Computed values

When N on B's site next to O on N's site in h-BN (space group P63/mmc) (at the measured lattice, charge 0, spin 1/2, about Cs symmetry, nucleus: B with 3 N at 1.46 to 1.48 Å, 2.49 Å from the atom with the most spin, mean of 2 alike) is calculated with r2SCAN on HSE06 geometries, the e²qQ/h for ¹¹B is 3.43 MHz and the spin-up minus spin-down electron count in the atom's Voronoi cell is 0.040 electrons.